Y$_2$Te$_3$ [C2/m] was studied in r2SCAN+rVV10, where its mean Bader charge on yttrium atoms equals 1.86 e and its mean Bader charge on tellurium atoms equals -1.24 e.

Within r2SCAN, ZrVSi [I4/mmm] is found to have a mean Bader charge on zirconium atoms of 1.35 e, a mean Bader charge on vanadium atoms of 0.49 e and a mean Bader charge on silicon atoms of -1.84 e.

Y$_2$FeB$_{10}$ [Pbam] was studied in r2SCAN, where its mean Bader charge on yttrium atoms equals 1.94 e, its mean Bader charge on iron atoms equals 0.13 e and its mean Bader charge on boron atoms equals -0.40 e.

SrMgNi [Immm] was studied in r2SCAN, where its mean Bader charge on strontium atoms equals 1.19 e, its mean Bader charge on magnesium atoms equals 0.77 e and its mean Bader charge on nickel atoms equals -1.96 e.

Within r2SCAN, MnNiRhIn [F-43m] is found to have a mean Bader charge on manganese atoms of 0.74 e, a mean Bader charge on nickel atoms of -0.29 e, a mean Bader charge on rhodium atoms of -0.93 e and a mean Bader charge on indium atoms of 0.48 e.

Within r2SCAN+rVV10, Rb2BeSnTe4 [Fddd] is found to have a mean Bader charge on rubidium atoms of 0.82 e, a mean Bader charge on beryllium atoms of 1.53 e, a mean Bader charge on tin atoms of 0.76 e and a mean Bader charge on tellurium atoms of -0.99 e.

NaNiF$_3$ [Cmcm] was studied in r2SCAN+U, where its mean Bader charge on sodium atoms equals 0.91 e, its mean Bader charge on nickel atoms equals 1.48 e and its mean Bader charge on fluorine atoms equals -0.79 e.

ZnInGaO4 [Cmcm] was studied in r2SCAN, where its mean Bader charge on zinc atoms equals 1.30 e, its mean Bader charge on indium atoms equals 1.99 e, its mean Bader charge on gallium atoms equals 1.91 e and its mean Bader charge on oxygen atoms equals -1.30 e.

Sc$_2$PdGa$_9$ [P4/mmm] was studied in r2SCAN, where its mean Bader charge on scandium atoms equals 1.42 e, its mean Bader charge on palladium atoms equals -0.59 e and its mean Bader charge on gallium atoms equals -0.25 e.

Within r2SCAN+U, PbAcPuO$_6$ [P$\bar{3}$1c] is found to have a mean Bader charge on lead atoms of 1.48 e, a mean Bader charge on actinium atoms of 2.34 e, a mean Bader charge on plutonium atoms of 2.72 e and a mean Bader charge on oxygen atoms of -1.09 e.

CaNiGe$_2$Si [I4mm] was studied in r2SCAN, where its mean Bader charge on calcium atoms equals 1.40 e, its mean Bader charge on nickel atoms equals -0.57 e, its mean Bader charge on germanium atoms equals -0.27 e and its mean Bader charge on silicon atoms equals -0.30 e.

C10H14CuN2O7S2 [P-1] was studied in r2SCAN+rVV10, where its mean Bader charge on nitrogen atoms equals -1.31 e, its mean Bader charge on hydrogen atoms equals 0.34 e, its mean Bader charge on copper atoms equals 1.20 e, its mean Bader charge on carbon atoms equals 0.18 e, its mean Bader charge on oxygen atoms equals -1.33 e and its mean Bader charge on sulfur atoms equals 2.13 e.

Within r2SCAN, TaNb$_{14}$Sn [P4/mmm] is found to have a mean Bader charge on tantalum atoms of -0.10 e, a mean Bader charge on niobium atoms of 0.08 e and a mean Bader charge on tin atoms of -0.97 e.

BaCr2S3 [Cmcm] was studied in r2SCAN, where its mean Bader charge on barium atoms equals 1.55 e, its mean Bader charge on chromium atoms equals 0.99 e and its mean Bader charge on sulfur atoms equals -1.18 e.

LaBiSe$_3$ [P2$_1$/m] was studied in r2SCAN+rVV10, where its mean Bader charge on lanthanum atoms equals 1.84 e, its mean Bader charge on bismuth atoms equals 1.18 e and its mean Bader charge on selenium atoms equals -1.00 e.

Within r2SCAN, CdO [P4$_2$/mnm] is found to have a mean Bader charge on cadmium atoms of 1.21 e and a mean Bader charge on oxygen atoms of -1.21 e.

Within r2SCAN+U, PbIn2CrF8 [P-1] is found to have a mean Bader charge on lead atoms of 1.63 e, a mean Bader charge on indium atoms of 1.55 e, a mean Bader charge on chromium atoms of 1.57 e and a mean Bader charge on fluorine atoms of -0.79 e.

Within r2SCAN, PuPtHg [Cmcm] is found to have a mean Bader charge on plutonium atoms of 1.48 e, a mean Bader charge on platinum atoms of -1.12 e and a mean Bader charge on mercury atoms of -0.35 e.

La$_3$Ni$_2$In$_7$ [Cmmm] was studied in r2SCAN, where its mean Bader charge on lanthanum atoms equals 1.40 e, its mean Bader charge on nickel atoms equals -0.71 e and its mean Bader charge on indium atoms equals -0.40 e.

C$_6$H$_{13}$N$_3$O$_9$S$_2$ [P$\bar{1}$] was studied in r2SCAN+rVV10, where its mean Bader charge on carbon atoms equals 0.46 e, its mean Bader charge on hydrogen atoms equals 0.43 e, its mean Bader charge on oxygen atoms equals -1.37 e, its mean Bader charge on nitrogen atoms equals -1.26 e and its mean Bader charge on sulfur atoms equals 3.93 e.

Tl2PdI2Cl2 [No. 25] was studied in r2SCAN+rVV10, where its mean Bader charge on thallium atoms equals 0.69 e, its mean Bader charge on palladium atoms equals 0.38 e, its mean Bader charge on iodine atoms equals -0.30 e and its mean Bader charge on chlorine atoms equals -0.59 e.

Within r2SCAN+rVV10, TlCd2InBr6 [C2/c] is found to have a mean Bader charge on thallium atoms of 0.70 e, a mean Bader charge on cadmium atoms of 1.06 e, a mean Bader charge on indium atoms of 0.74 e and a mean Bader charge on bromine atoms of -0.59 e.

Within r2SCAN+rVV10, PdAlTe$_4$ [C2/m] is found to have a mean Bader charge on palladium atoms of -0.13 e, a mean Bader charge on aluminum atoms of 1.89 e and a mean Bader charge on tellurium atoms of -0.44 e.

EuAuP [P63/mmc] was studied in r2SCAN, where its mean Bader charge on europium atoms equals 1.44 e, its mean Bader charge on gold atoms equals -0.66 e and its mean Bader charge on phosphorus atoms equals -0.78 e.